Calculated properties

| compound | space group | functional | cell volume per atom [Å³ per atom] |
|---|---|---|---|
| Mg2 Rh3 Ti1 | P4/mmm, #123 | r2SCAN | 14.7 |
| Ba1 Ca19 | P4/mmm, #123 | r2SCAN | 44.1 |
| La2 Si2 Yb1 | P4/mbm, #127 | r2SCAN | 27.2 |
| C<sub>10</sub>H<sub>12</sub>ClNO<sub>2</sub> | P-1, #2 | r2SCAN+rVV10 | 9.3 |
| Au2 Cl1 I1 Rb4 | P2/m, #10 | r2SCAN+rVV10 | 41.2 |
| La2 Ni2 Ru1 | C2/c, #15 | r2SCAN | 19.9 |
| Ca4Pd3 | R-3m | r2SCAN | 24.7 |
| Fe2 Tb1 Zn20 | Fd-3m, #227 | r2SCAN | 14.6 |
| Au1 Cu1 S4 | P2<sub>1</sub>/m, #11 | r2SCAN | 19.6 |
| K2MgZr2Se6 | C2/m | r2SCAN+rVV10 | 27.6 |
| LaScPd2 | P4/mmm | r2SCAN | 21.0 |
| Cs2SrAs2O7 | C2/c | r2SCAN | 18.8 |
| Cs3 Hf1 La3 S8 | R-3m, #166 | r2SCAN+rVV10 | 32.6 |
| Cu1 P2 Pd1 Sr2 | P-6m2, #187 | r2SCAN | 21.4 |
| Bi2 P1 Zr6 | P-62m, #189 | r2SCAN | 22.1 |
| Se4 Tc2 V1 | P1, #1 | r2SCAN | 21.1 |